{"compound": "Zr4SnS8", "space_group": "R-3m", "method": "DFT (r2SCAN)", "electric field gradient Vzz at Sn [×10²¹ V/m²]": -2.40, "EFG asymmetry (Sn)": 0.00}
{"compound": "RbBa2Mg2F9", "space_group": "R3m", "method": "DFT (r2SCAN)", "electric field gradient Vzz at Rb [×10²¹ V/m²]": 0.92, "EFG asymmetry (Rb)": 0.00, "magnitude of the Rb quadrupole coupling constant [MHz]": 2.98, "highest ν_NQR(Rb) [MHz]": 1.49}